LAK on r²SCAN geometries run on amorphous In-Ga-O with In:Ga = 1:5, Ga atom (bonded to 6 O; 2.67 Å from the defect) at interstitial H (charge +1; as a hydroxyl; nearest metals Ga at 2.5 Å, In at 2.6 Å, Ga at 2.6 Å, In at 2.6 Å and Ga at 2.7 Å) (remark: such values missed their lab check; a learned potential made the glass) finished: ⁷¹Ga NMR quadrupolar coupling parameter C_Q = 9.2 MHz
r²SCAN ΔSCF on r²SCAN+rVV10 geometries run on SiO2(101) (α-cristobalite, single SiOH: 4.9 nm⁻²), Si atom (in C6H18SbSi2Sn; bonded to 3 C and Sb; one of 2 alike) of the adsorbed product of the step O-SnCl* + Sb(SiMe3)3 → O-Sn(Sb(SiMe3)2)* + SiMe3Cl (earlier: SnCl2 binds at O-H and loses Cl as HCl), coverage 0.61 per nm² (remark: its lab check passed, but had no case like this; the product may have lower forms) finished: initial-state Si 2p3/2 chemical shift referenced to the substrate signal = -2.35 eV
binary-encounter-Bethe (BEB) theory on G0W0 levels//ωB97X-D3(BJ) run on gaseous Nb(SiH3)Cl4, name: tetrachloro(silyl)niobium (remark: not checked against measurements) finished: total ionisation cross section σ_ion for 70 eV electrons = 22.9 Å², total ionisation cross section σ_ion for 100 eV electrons = 21.8 Å², total ionisation cross section σ_ion for 200 eV electrons = 16.6 Å², total ionisation cross section σ_ion for 500 eV electrons = 9.47 Å², total ionisation cross section σ_ion for 1000 eV electrons = 5.66 Å²
DD-r²SCAN run on diamond cubic silicon, In–Al defect pair (In_Si–Al_Si), net spin 0 μB at charge 0 and 1 μB at charge -1 (remark: such values missed their lab check) finished: relaxation energy in charge state 0, from the equilibrium geometry of charge state -1 = 0.16 eV, electron–phonon coupling strength (Huang–Rhys factor) in charge state 0, from the geometry of charge state -1 = 8.3, effective phonon energy at charge 0, 0/-1 configuration coordinate = 20 meV, relaxation energy in charge state -1, from the equilibrium geometry of charge state 0 = 0.22 eV, electron–phonon coupling strength (Huang–Rhys factor) in charge state -1, from the geometry of charge state 0 = 8.5, effective phonon energy at charge -1, 0/-1 configuration coordinate = 26 meV
DD-PBE0 on HSE06 geometries run on m-zirconia, substitutional Ba impurity at the Zr site (Ba_Zr), charge -1, spin 1/2, about C1 symmetry, nucleus: Zr with 7 O at 2.05 to 2.23 Å, 2.19 Å from the atom with the most spin (remark: this charge is never the stable one) finished: quadrupole interaction constant eQV_zz/h for zirconium-91 = 21.5 MHz, net unpaired spin inside the atomic Voronoi polyhedron = -0.007 electrons
PBEsol on HSE06 geometries run on baddeleyite-type hafnium oxide, substitutional Br impurity at the O site (Br_O), charge 0, spin 1/2, on the O site with 3 Hf at a mean 2.08 Å, about C1 symmetry finished: net spin magnetization summed over all Br sites = 0.01 electrons, net spin magnetization summed over all Hf sites = 0.65 electrons, net spin magnetization summed over all O sites = 0.34 electrons
r²SCAN-D4/SMD//B3LYP-D4 with no outer waters and a literature proton hydration energy run on the aqueous equilibrium [Al(C10H13N2O8)(H2O)] ⇌ [Al(C10H12N2O8)]⁻ + H2O + H⁺, ligand, in any protonation state: ethylenediaminetetraacetate (remark: the same calculation in ωB97M-V/SMD missed its lab check; the method's mean absolute error on like measurements is 4.0 log units) finished: acidity constant pK_a at 25 °C = -2.7
r²SCAN on HSE06 geometries run on A-lanthanum oxide, substitutional Cr impurity at the La site (Cr_La), charge -1, spin 2, about C1 symmetry, nucleus: O with 1 Cr at 2.05 Å and 3 La at 2.36 to 2.38 Å, 2.05 Å from the atom with the most spin finished: ¹⁷O quadrupole coupling constant = -1.96 MHz, net unpaired spin inside the atomic Voronoi polyhedron = 0.034 electrons
TASK on r²SCAN+rVV10 geometries run on P-doped γ-InSe (space group R3m), 2% P on the Se sublattice, 3.4×10²⁰ cm⁻³, bulk layered crystal, periodic array of neutral dopants, site beside 3 In (in its layer's lower half, along z), at the undoped r2SCAN+rVV10 lattice, site symmetry 3m, no spin-orbit coupling (remark: the same calculation in HSE06 missed its lab check; another form is close in energy, and other methods may prefer it) finished: computed bandgap shift upon doping, measured between the host-like band edges = -0.063 eV
LDA on r²SCAN+rVV10 geometries run on a free-standing (111) film of 6 cation layers cut from monoclinic (P21/c) HfO2, bare, doped with 2 Gd for Hf and 1 O vacancy per 49 Å² cell, dopants in the second cation layer (remark: the same calculation in r2SCAN+rVV10 missed its lab check) finished: energy change on dopant segregation from the film center (negative if energetically preferred) = -0.593 eV per Gd
DFT (r2SCAN) run on ferroelectric lithium niobate in R3c, substitutional Ir impurity at the Nb site (Ir_Nb) finished: closest iridium–oxygen distance, charge state +1 = 1.88 Å, displacement of Ir from the lattice site in charge state +1 = 0.10 Å, closest iridium–oxygen distance, charge state 0 = 1.87 Å, displacement of Ir from the lattice site in charge state 0 = 0.13 Å, closest iridium–oxygen distance, charge state -1 = 1.96 Å, displacement of Ir from the lattice site in charge state -1 = 0.15 Å
LC-ωPBE-D3(BJ)/SMD//B3LYP-D4 run on SiF3-NHSi(OH)3 + H2O reaction in aqueous solution (Si–N cleavage, silicon nitride cluster model), 3 further explicit waters, in pure water, associative path (remark: this method missed its lab check; the change with temperature is unreliable; ωB97M-V's Si-N barriers are far below those from measured etch rates) finished: log10 of the pseudo-first-order Eyring rate constant per bond in s⁻¹ at 80 °C in pure water = 8.6, log10 of the pseudo-first-order Eyring rate constant per bond in s⁻¹ at 160 °C in pure water = 7.9
B3LYP-D4/C-PCM run on third intermediate in the aqueous cleavage of the Ge-O bond of GeF3-OSi(OH)3 (a cluster model of a silicate of Ge) by HF2⁻, 3 further explicit waters, etchant at 1 mol/L, associative path; at this point: adduct finished: Ge–O distance to the leaving group = 2.040 Å
DFT (r2SCAN) run on amorphous In-Ga-O with In:Ga = 2:1, In atom (bonded to 6 O; 3.35 Å from the defect) at interstitial H (charge -1; as H on metal; nearest metals In at 1.9 Å, In at 2.0 Å, In at 2.3 Å, Ga at 3.2 Å and In at 3.3 Å) (remark: not checked against measurements; a learned potential made the glass; usually not the lowest form at this charge; without the cell's charged background, about 0.2 eV higher per unit of positive charge; with the core hole its sign may differ) finished: initial-state In 1s core-level shift (CLS) from the mean In binding energy in the defect-free film = 0.16 eV, In 1s binding energy shift in the initial-state approximation, relative to the same atom without the defect = 0.11 eV
r²SCAN ΔSCF on r²SCAN+rVV10 geometries run on bare Co(0001), Co atom (in C5H5Co; bonded to 5 C, and to 3 Co of the surface) of the adsorbed product of the step Co(C5H5)(CO)* → Co(C5H5)* + CO* (earlier: CoCp(CO)2 dissociates at its bond to CO), coverage 1.19 per nm² (remark: not checked against measurements; the product may have lower forms; about the mean of a spin-split line; less sure for a transition metal in a compound) finished: core-level Co 2p3/2 binding-energy shift (relative to Co bonded to 7 C in gaseous CoCp(CO)2, after adding the adsorbate-free surface's work function) = -2.98 eV, initial-state part of the Co 2p3/2 shift (relative to Co bonded to 7 C in gaseous CoCp(CO)2, after adding the adsorbate-free surface's work function) = 0.52 eV, final-state (screening) part of the Co 2p3/2 shift (relative to Co bonded to 7 C in gaseous CoCp(CO)2, after adding the adsorbate-free surface's work function) = -3.50 eV
DFT (r2SCAN) run on Ca and Si co-doped wurtzite GaN (16.7% and 16.7% of cation sites, respectively), (0001) film at 0% biaxial strain, one quasi-random Ga32Ca8Si8N48 cell, uniform polarization reversal through the layered hexagonal structure (remark: not checked against measurements) finished: energy barrier for polarization reversal = 502.1 meV per formula unit, E_reversed − E_initial (dopants fixed in place) = -1.6 meV per formula unit, ferroelectric polarization P_s along c, half of the total reversal 2P_s = 126.7 μC/cm2
DFT (r2SCAN) run on C at the Σ3 (112)[1-10] symmetric tilt grain boundary (coherent twin) in bcc W, interstitial, 8.13 solute atoms per nm² finished: shortest carbon-tungsten distance = 2.08 Å, Q_Bader of solute C = -1.68 e, additional expansion perpendicular to the boundary plane vs. the clean boundary = 0.36 Å
harmonic transition-state theory on r²SCAN+rVV10//rev-vdW-DF2 run on the reaction Rh(MeCp)(chd)* + O* → Rh(cyclo[C(CH2)CHCHCHCH])(chd)* + OH* on Rh(100), chd: 1,3-cyclohexadiene (remark: the same calculation in rev-vdW-DF2 missed its lab check on barriers; an adsorbate's ring lies on the surface, and has nearly left its metal) finished: lg(k_rev/s⁻¹) at 300 °C, site-normalised, unit coverages = -22.6
DFT (r2SCAN) run on amorphous Ga-Zn-O with Ga:Zn = 1:5, O atom (of a hydroxyl; neighbours Ga at 1.91 Å (which has 4 O), Zn at 2.08 Å (4 O), Zn at 2.18 Å (5 O); H at 0.971 Å; 0.97 Å from the defect) at interstitial H (charge -1; as a hydroxyl; nearest metals Ga at 2.4 Å, Zn at 2.6 Å, Zn at 2.7 Å, Zn at 2.8 Å and Zn at 2.8 Å) (remark: such values missed their lab check; a learned potential made the glass; metals trap two of the electrons, and in HSE06 such forms are almost never as stable as charge +1; includes a lasting rearrangement of the glass) finished: ¹⁷O NMR quadrupolar coupling parameter C_Q = -6.58 MHz, η_Q = 0.74
optB86b-vdW on r²SCAN geometries run on HfN (hafnium nitride) in Fm-3m, vacancy-assisted Sb migration, on Hf's site, paired with a vacancy of Hf (remark: not checked against measurements) finished: vacancy–solute binding energy, positive for attraction = 0.19 eV
r²SCAN molecular dynamics run on bare MgO(100), one impact of a neutral 35 eV Ar atom, incident along the normal, aimed at a point 0.1 Å from the highest atom, which is O, on a line that passes 0.09 Å from O at the top and 0.10 Å from Mg 2.1 Å below the top, slab at 0 K, depths below the host's highest atom, negative above it (remark: the total energy wasn't well conserved; one trajectory, not a mean) finished: E_kin,slab(t = 1 fs) = 0.00 eV, E_kin,slab(t = 6 fs) = 0.00 eV, E_kin,slab(t = 11 fs) = 0.02 eV, E_kin,slab(t = 16.3 fs) = 1.07 eV, E_kin,slab(t = 19.9 fs) = 5.61 eV, E_kin,slab(t = 23.9 fs) = 10.41 eV
HSE06 on r²SCAN geometries run on amorphous In-Ga-O with In:Ga = 1:1, H atom (of a hydroxyl; nearest O at 0.987 and 1.76 Å; its O has Ga at 1.92 Å (which has 4 O), In at 2.15 Å (4 O)) at an O vacancy holding two H (charge +2; as one H on metal and a hydroxyl; the missing O was bonded to 3 In and 1 Ga; nearest metals In at 2.0 Å, In at 2.2 Å, Ga at 2.4 Å, In at 2.8 Å and In at 3.8 Å) (remark: such values missed their lab check, which had only other elements; a learned potential made the glass) finished: ²H quadrupole coupling C_Q (eQV_zz/h) = 0.222 MHz, η_Q = 0.11
DD-PBE0 on HSE06 geometries run on 4H-silicon carbide in P63mc, S–Ga defect pair (S_C–Ga_Si), 4H polytype, charge 0, spin 1/2, on the hexagonal site of C and the hexagonal site of Si, about C1 symmetry, nucleus: C with 4 Si at 1.88 to 1.89 Å, 3.56 Å from the atom with the most spin (remark: may not be the lowest state of this charge; the cell is far too small for this state; sensitive to the k-mesh) finished: carbon-13 contact hyperfine coupling = 33.5 MHz, anisotropic ¹³C HFC A_aniso (A∥ = A_iso + 2A_aniso) = -0.17 MHz, net unpaired spin inside the atomic Voronoi polyhedron = 0.006 electrons
DFT (r2SCAN) run on In-Ga-Zn oxide (amorphous, 1:4:1 metal atomic ratio), O atom (bonded to 1 In, 1 Ga and 1 Zn; 2.95 Å from the defect) at interstitial H (charge -1; as H on metal; nearest metals In at 1.9 Å, In at 2.1 Å, Ga at 2.8 Å, In at 3.0 Å and Ga at 3.0 Å) (remark: not checked against measurements; a learned potential made the glass; usually not the lowest form at this charge; without the cell's charged background, about 0.2 eV higher per unit of positive charge; with the core hole its sign may differ) finished: initial-state O 1s core-level shift (CLS) from the mean O binding energy in the defect-free film = -0.26 eV, O 1s binding energy shift in the initial-state approximation, relative to the same atom without the defect = -0.10 eV